{"compound": "Y2Rh3Sb", "space_group": "P63/mmc", "method": "r²SCAN", "product of resistivity and electron mean free path along the least favourable axis [×10⁻¹⁶ Ω m²]": 41.0}
{"compound": "YbRuIrSi2", "space_group": "I-4m2", "method": "r²SCAN", "product of resistivity and electron mean free path along the least favourable axis [×10⁻¹⁶ Ω m²]": 18.8, "spin polarization of the current [%]": 47}
{"compound": "W3Mo5", "space_group": "Pmm2", "method": "r²SCAN", "product of resistivity and electron mean free path along the least favourable axis [×10⁻¹⁶ Ω m²]": 7.70}
{"compound": "Zr2AuC", "space_group": "Cmcm", "method": "r²SCAN", "product of resistivity and electron mean free path along the least favourable axis [×10⁻¹⁶ Ω m²]": 23.9}
{"compound": "LaRuZn4", "space_group": "Pmma", "method": "r²SCAN", "product of resistivity and electron mean free path along the least favourable axis [×10⁻¹⁶ Ω m²]": 29.4}
{"compound": "Li3Sn2", "space_group": "P21/m", "method": "r²SCAN", "product of resistivity and electron mean free path along the least favourable axis [×10⁻¹⁶ Ω m²]": 100}
{"compound": "Hf2AuZn", "space_group": "P4/mmm", "method": "r²SCAN", "product of resistivity and electron mean free path along the least favourable axis [×10⁻¹⁶ Ω m²]": 13.1, "spin polarization of the current [%]": -1}
{"compound": "Ta5Ga3", "space_group": "I4/mcm", "method": "r²SCAN", "product of resistivity and electron mean free path along the least favourable axis [×10⁻¹⁶ Ω m²]": 33.2}
{"compound": "Ca2Co2Ni15", "space_group": "R-3m", "method": "r²SCAN", "product of resistivity and electron mean free path along the least favourable axis [×10⁻¹⁶ Ω m²]": 15.3, "spin polarization of the current [%]": 68}
{"compound": "Ca2Pd4GeP3", "space_group": "P-4m2", "method": "r²SCAN", "product of resistivity and electron mean free path along the least favourable axis [×10⁻¹⁶ Ω m²]": 17.1}
{"compound": "La6Ir3Ag", "space_group": "P21/m", "method": "r²SCAN", "product of resistivity and electron mean free path along the least favourable axis [×10⁻¹⁶ Ω m²]": 51.6}
{"compound": "Y8RuAg2", "space_group": "C2/m", "method": "r²SCAN", "product of resistivity and electron mean free path along the least favourable axis [×10⁻¹⁶ Ω m²]": 49.5, "spin polarization of the current [%]": 11}
{"compound": "ScZn4Ga", "space_group": "P6/mmm", "method": "r²SCAN", "product of resistivity and electron mean free path along the least favourable axis [×10⁻¹⁶ Ω m²]": 12.5}
{"compound": "CaCuIn", "space_group": "Pnma", "method": "r²SCAN", "product of resistivity and electron mean free path along the least favourable axis [×10⁻¹⁶ Ω m²]": 32.0}
{"compound": "Li2La2Rh4B", "space_group": "I4/mmm", "method": "r²SCAN", "product of resistivity and electron mean free path along the least favourable axis [×10⁻¹⁶ Ω m²]": 30.0}
{"compound": "TiTa3Ir4", "space_group": "P4/mmm", "method": "r²SCAN", "product of resistivity and electron mean free path along the least favourable axis [×10⁻¹⁶ Ω m²]": 14.4}